Calculations on Nd2PmIn3Te6 in C2/m with r2SCAN+rVV10 yield a density of states at the Fermi energy including spin-orbit interaction of 0.03 per eV per atom.

With r2SCAN meta-GGA, we obtain for ScPd5Sb in P4/mmm a heat of formation of -0.71 eV per atom.

With r2SCAN+U, we obtain for Na2CuCoF6 in P2_1/c a nearest-neighbour Cu–F distance of 1.90 Å, a nearest-neighbour Co–F distance of 1.97 Å and a nearest-neighbour Na–F distance of 2.26 Å.

With r2SCAN+U+rVV10, we obtain for CeVI6 in P-31m an n-type DOS effective mass of 6.8 mₑ, an effective density of states in the conduction band at 300 K of 4.5e+20 cm⁻³, an energy distance to the next-lowest conduction band with the same spin orientation of 0.17 eV, a spin splitting between the conduction band edges of 0.40 eV, a hole mass of 5.0 mₑ and a valence band DOS mass of 4.5 mₑ.

With r2SCAN meta-GGA, we obtain for Eu2CrH6 in Fm-3m a net magnetic moment μ of 1.33 μB/atom.

Calculations on Pt3Ga2Bi in Cmcm with r2SCAN meta-GGA yield a 5d-projected local density of states at the Fermi level per eV per platinum atom of 0.23, a 4s-projected local density of states at the Fermi level per eV per gallium atom of 0.078, a 4p-projected local density of states at the Fermi level per eV per gallium atom of 0.31, a 6s-projected local density of states at the Fermi level per eV per bismuth atom of 0.074 and a 6p-projected local density of states at the Fermi level per eV per bismuth atom of 0.48.

Calculations on PmMnOSe2 in P4/nmm with r2SCAN meta-GGA yield an atomic volume of 20.2 A^3/atom.

With r2SCAN meta-GGA, we obtain for Ca2YZn2 in P4/mbm a plasma energy ħω_p of 3.07 eV, an RMS Fermi velocity of 3.51 ×10⁵ m/s, a resistivity–mean free path product (ρλ) of 20.0 ×10⁻¹⁶ Ω m², a smallest principal plasma frequency of 2.42 eV, a largest intraband plasma frequency of 3.34 eV and a resistivity scaling figure of merit ρλ for the best axis of 17.7 ×10⁻¹⁶ Ω m².

With r2SCAN+rVV10, we obtain for Tl(NH3)2Cl in C2/c an atomic volume of 12.3 A^3/atom.

With r2SCAN meta-GGA, we obtain for MoFeRh2 in I4/mmm an atomic volume of 13.8 A^3/atom.

Calculations on Y3Ni2Ge2 in Immm with r2SCAN meta-GGA yield an unscreened Drude plasma energy of 2.79 eV, a minimum principal-axis bare plasma energy ħω_p,min of 1.93 eV, a first (lowest) plasmon energy of 14.48 eV, a plasmonic figure of merit −ε′/ε″ at 633 nm of 0.22, a solar absorptance of an opaque sample of 46 % and a light transmittance τv of a 10 nm layer of 38 %.

With HSE06 hybrid DFT, we obtain for VSbO2 in C2/m a theoretical band gap of 0.00 eV.